DFT results

| Crystal | Space group | Method | Calculated band gap [eV] |
|---|---|---|---|
| orthorhombic CsPbBr3 | Pnma | r²SCAN+rVV10 | 3.24 |
| ordered Hf0.5Zr0.5O2 | P4/nbm, no. 125 | r²SCAN | 4.40 |